First-principles data

According to r²SCAN, NaBaPt2Pb4 [Amm2] has an interband part of Im ε(ω) at a photon energy of 0.5 eV of 62, an interband part of Im ε(ω) at a photon energy of 0.75 eV of 41, an interband part of Im ε(ω) at a photon energy of 1 eV of 32, an interband part of Im ε(ω) at a photon energy of 1.25 eV of 19, an interband part of Im ε(ω) at a photon energy of 1.5 eV of 15 and an interband part of Im ε(ω) at a photon energy of 2 eV of 17.
According to r²SCAN, Y2Cu3ZnGa4 [P-4m2] has an interband part of Im ε(ω) at a photon energy of 3 eV of 10 and an interband part of Im ε(ω) at a photon energy of 5 eV of 8.6.
At the r²SCAN level, La2Rh4Ga3Ge [P-4m2] shows an interband part of Im ε(ω) at a photon energy of 3 eV of 13 and an interband part of Im ε(ω) at a photon energy of 5 eV of 6.2.
According to r²SCAN, Ag5Au6Zn [Cmmm] has an interband part of Im ε(ω) at a photon energy of 3 eV of 7.0 and an interband part of Im ε(ω) at a photon energy of 5 eV of 4.4.
According to r²SCAN, Sc2Ni2Pd [P4/mbm] has an interband part of Im ε(ω) at a photon energy of 0.5 eV of 73, an interband part of Im ε(ω) at a photon energy of 0.75 eV of 49, an interband part of Im ε(ω) at a photon energy of 1 eV of 34, an interband part of Im ε(ω) at a photon energy of 1.25 eV of 30, an interband part of Im ε(ω) at a photon energy of 1.5 eV of 31 and an interband part of Im ε(ω) at a photon energy of 2 eV of 20.
According to r²SCAN, WPdPt2 [P4/mmm] has an interband part of Im ε(ω) at a photon energy of 3 eV of 18 and an interband part of Im ε(ω) at a photon energy of 5 eV of 7.3.
At the r²SCAN level, rutile platinic oxide shows an interband part of Im ε(ω) at a photon energy of 3 eV of 6.2 and an interband part of Im ε(ω) at a photon energy of 5 eV of 10.
According to r²SCAN, TbIr2B2 [Fddd] has an interband part of Im ε(ω) at a photon energy of 0.5 eV of 43, an interband part of Im ε(ω) at a photon energy of 0.75 eV of 22, an interband part of Im ε(ω) at a photon energy of 1 eV of 16, an interband part of Im ε(ω) at a photon energy of 1.25 eV of 12, an interband part of Im ε(ω) at a photon energy of 1.5 eV of 9.0 and an interband part of Im ε(ω) at a photon energy of 2 eV of 10.
According to r²SCAN, ScPd2Au8 [C2/m] has an interband part of Im ε(ω) at a photon energy of 0.5 eV of 94, an interband part of Im ε(ω) at a photon energy of 0.75 eV of 49, an interband part of Im ε(ω) at a photon energy of 1 eV of 30, an interband part of Im ε(ω) at a photon energy of 1.25 eV of 28, an interband part of Im ε(ω) at a photon energy of 1.5 eV of 26 and an interband part of Im ε(ω) at a photon energy of 2 eV of 20.
At the r²SCAN level, MgCo3Al2 [P4/mmm] shows an interband part of Im ε(ω) at a photon energy of 3 eV of 7.0 and an interband part of Im ε(ω) at a photon energy of 5 eV of 11.
According to r²SCAN, SrCu2GeP [I4mm] has an interband part of Im ε(ω) at a photon energy of 3 eV of 13 and an interband part of Im ε(ω) at a photon energy of 5 eV of 8.2.
At the r²SCAN level, YPtGa2 [Cmcm] shows an interband part of Im ε(ω) at a photon energy of 0.5 eV of 30, an interband part of Im ε(ω) at a photon energy of 0.75 eV of 25, an interband part of Im ε(ω) at a photon energy of 1 eV of 22, an interband part of Im ε(ω) at a photon energy of 1.25 eV of 16, an interband part of Im ε(ω) at a photon energy of 1.5 eV of 23 and an interband part of Im ε(ω) at a photon energy of 2 eV of 22.